DFT results

Formula  Method  d_min(C–Pt), adsorbate C to surface Pt [Å]  Longest Pt-C bond length in the adsorbate [Å]  Longest C–C bond in the adsorbed species [Å]
Pt(MeCp)(CH3)3 adsorbed on Pt(111)  rev-vdW-DF2  2.13  2.40  1.51